DFT results

DFT (PBEsol) predicts that In₃AlAs₃Sb (Pm, #6) has a V/N of 28.3 Å^3/atom.
HSE06 hybrid DFT gives LaRhGe (P4/nmm) a theoretical band gap E_g of 0.00 eV.
PET-OMat-S (machine-learned potential) gives SrCaSn₂Te₃S (Pm, #6) a transverse elastic wave velocity in the polycrystal of 1.904 km s⁻¹ and a Debye temperature from elastic constants of 195.5 K.
mBEEF gives GaAl₅P₅Sb (P3m1, #156) an enthalpy of formation of -0.60 eV atom⁻¹.
DFT (PBEsol) predicts that HfVZn (P4/nmm, #129) has a theoretical density of 10.04 g/cc, a mean nearest-neighbor separation of 2.630 Å, an a-axis lattice constant of 3.674 Å, a c-axis length of 7.224 Å and a mean Zn-site bond distance (CN = 9) of 2.668 Å.
HSE06 hybrid DFT predicts that Ga₈Sb₃As₅ (I4̄m2, #119) (remark: doubtful: it includes the strain energy of another functional's geometry) has a ΔE_mix vs. F4̄3m GaAs and F4̄3m GaSb of 36.68 meV/atom.
DFT-LDA predicts that MgCd₂Hg₂S₅ (Imm2, #44) has an electron effective mass of 0.07 m0.
WC gives MgCdSe₂ (P1, #1) a V/N of 26.9 Å^3/atom.
PET-OMAD-S (machine-learned potential) gives GaSiCN (P3m1, #156) an enthalpy of formation of -0.48 eV atom⁻¹.
r2SCAN meta-GGA predicts that Ta₈MnMo (P1̄, #2) has a V/N of 17.0 Å^3/atom.
HSE06 hybrid DFT predicts that In₄Al₂As₃P₃ (P3m1, #156) has a theoretical min. direct gap of 1.414 eV.
r2SCAN+rVV10+SOC gives CdHg3TeSSe2 (Amm2) (remark: doubtful: it includes the strain energy of another functional's geometry) an enthalpy of formation of -0.31 eV atom⁻¹.